First-principles data

an InAl2N3(110) slab (space group Cmc21) (14.7 Å film) was studied in PW91, where its ionization potential equals 5.3 eV.
Within DFT (PBE), a Ca4PAsI2(010) slab (space group C2/m) (4.4 Å film) is found to have an ionization potential of 4.0 eV.
A nanosheet of SnPt2S2TeSe3 was studied in r2SCAN meta-GGA (remark: doubtful), where its ionization potential equals 5.9 eV.
The (010) surface of MgZnO2 (space group Pmc21) (11.2 Å film) was studied in HSE06@PBE, where its ionization potential equals 6.5 eV.
a PbCdSSe(11-20) slab (space group R3m) (6.1 Å film) was studied in vdW-DF-cx, where its ionization potential equals 5.1 eV.
Within r2SCAN meta-GGA, a nanosheet of MoSeTe (space group P63mc) (2 layers) (remark: doubtful) is found to have an ionization potential of 5.7 eV.
The (11-20) surface of delafossite CuInO2 (space group R-3m) (8.4 Å film) was studied in r2SCAN meta-GGA, where its ionization potential equals 4.5 eV.
Within r2SCAN meta-GGA, a nanosheet of HfZrS3Te (space group Cm) (2 layers) (remark: doubtful) is found to have an ionization potential of 5.2 eV.